First-principles data

## Cd5S2SeTe2 (I-4m2)
r²SCAN results
calculated density: 5.359 g/cc
mean distance to the closest neighbouring atom: 2.657 Å
length of lattice vector a: 4.408 Å
lattice constant c: 30.62 Å
average distance from the Cd site to its 4 nearest neighbors: 2.688 Å

## NaKGe2H6 (Pm)
SG4 results
volume per atom: 14.5 Å³ per atom